DFT results

## hexagonal TiMnIr6 (P-6m2)
SevenNet-0 (machine-learned potential) results
Hill-averaged shear modulus GH: 57.81 GPa
polycrystalline Young's modulus (Hill): 161.6 GPa
C11: 332.6 GPa
C12: 222.5 GPa
C13: 212.9 GPa
C33: 402.9 GPa

## Cs4Se2TeS3 (Cc), P1 order with 62% unlike pairs
PET-MAD-S 1.6 (machine-learned potential) results
Hill-averaged shear modulus GH: 6.56 GPa
polycrystalline Young's modulus (Hill): 16.70 GPa
maximum phonon frequency at Γ (simulation cell): 361.8 cm^-1
Poisson's ratio (Hill): 0.273
speed of sound (longitudinal, polycrystalline): 2.301 km s⁻¹
aggregate shear-wave velocity VS: 1.285 km s⁻¹

## BaCaHgP2 (Cmc21)
PET-OMat-S (machine-learned potential) results
Hill-averaged shear modulus GH: 27.80 GPa
polycrystalline Young's modulus (Hill): 69.17 GPa
Poisson's ratio (Hill): 0.244
speed of sound (longitudinal, polycrystalline): 3.892 km s⁻¹
aggregate shear-wave velocity VS: 2.264 km s⁻¹
Debye temperature ΘD from the average sound velocity: 249.5 K

## AgNiCuAl (Pmmm)
EAM (force field) results
remark: doubtful: it relaxed to a cell whose proportions differ from the given one's by over 8%
Hill-averaged shear modulus GH: 35.50 GPa
polycrystalline Young's modulus (Hill): 96.88 GPa
Poisson's ratio (Hill): 0.365
speed of sound (longitudinal, polycrystalline): 4.770 km s⁻¹
aggregate shear-wave velocity VS: 2.201 km s⁻¹
Debye temperature ΘD from the average sound velocity: 302.3 K